Calculated properties

When Br6CsHPd (P-1) is calculated with r²SCAN+rVV10, the minimum H–Br interatomic distance is 1.71 Å, the minimum Pd–Br interatomic distance is 2.48 Å and the minimum Cs–Br interatomic distance is 3.64 Å.
We ran DFT-r2SCAN on Mn6GaAl (P4/mmm) (remark: metallic, and in good metals electrons carry most of the heat) and found that its bulk/shear modulus ratio is 1.49, its longitudinal speed of sound is 5.01 km s⁻¹, its shear wave velocity is 2.98 km s⁻¹, its average acoustic velocity is 3.30 km s⁻¹, its Debye temperature θ_D is 406 K and its minimum lattice thermal conductivity κ_min is 1.0 W/m·K.
We ran DFT-r2SCAN on Co2GaRuSc4 (R-3m) and found that its DOS at the Fermi level is 0.36 per eV per atom.
We ran DFT-r2SCAN on Ge2LaPd3 (P63/mmc) and found that its DOS at the Fermi level is 0.43 per eV per atom.